cubic AgSe (F-43m), point defect V_Se×, 32-atom supercell, Se-rich conditions | PBE+D4 | formation enthalpy: 0.49 eV
Hf2ZrTiS8 (P2/m), sheet, 1 layer | PBE+D3(BJ) | cleaving energy: 0.42 J m-2
trigonal AgCuAl(11-20) (P3m1), film 4.2 angstroms in thickness | PET-MAD-S 1.6 (machine-learned potential) | surface energy σ: 1.31 J m-2
trigonal Pt2Al3(10-10) (P-3m1), film 10.9 angstroms in thickness | DFT (PBE) | work function Φ: 4.72 eV
trigonal Ag3IBr2 (P-3m1) | HSE06 hybrid DFT | calculated maximum bandgap in the neighbourhood of the Fermi energy: 1.830 eV | calculated E_LUMO − E_HOMO: 1.830 eV
EuCd2As2 (P-3m1), (0001) surface, 21.3 Å film | r2SCAN meta-GGA | maximum spin magnetic moment on a single atom: 6.835 μB
trigonal Al2Cu (P-3m1), point defect Zn_Al, 12.5% Zn doping | r2SCAN meta-GGA | density of states within about 0.4 eV of the Fermi energy: 0.281 states/eV per atom
tetragonal VTaC2 (P4/mmm), point defect W_V, 25% W doping | DFT (PBEsol) | density of states within about 0.4 eV of the Fermi energy: 0.484 states/eV per atom
Pd2GeSi (P21) | PW91 | calculated bandgap energy: 0.00 eV
trigonal SnO2 (tin(IV) oxide) (P3221), (0001) slab, film 10.6 angstroms in thickness | optB88-vdW | calculated lowest direct bandgap: 1.321 eV [observed: SnO2 (P42/mnm): band gap = 3.5 eV (n-type electrode)]
trigonal GaBN2 (P3m1), point defect Pb_Ga (site 1 of 3), substituted fraction x = 1/12 | r2SCAN meta-GGA | substitutional energy: 6.55 eV
rhombohedral AlBSb2 (R3m), point defect V_Al×, 28-atom supercell, referenced to the pure elements | DFT (PBEsol) | formation enthalpy: 0.37 eV
B2 CoAl (Pm-3m), (110) surface, 10.1 Å film | DFT (PBE) | density of states within about 0.2 eV of the Fermi energy: 0.626 states/eV per atom
tetragonal NbP (niobium monophosphide) (I41md), (110) slab, film 3.5 angstroms in thickness | DFT (PBE) | work function Φ: 4.30 eV
MoW3S8, sheet | optB86b-vdW (remark: doubtful: it includes the strain energy of another functional's geometry) | mixing energy relative to isostructural WS2 and MoS2 sheets: -1.641 meV/atom
vacancy-ordered double perovskite rubidium hexachlorotellurate(IV) (Fm-3m), (111) slab, film 12.2 angstroms in thickness | DFT (PBE) | valence band maximum below the vacuum level: 6.25 eV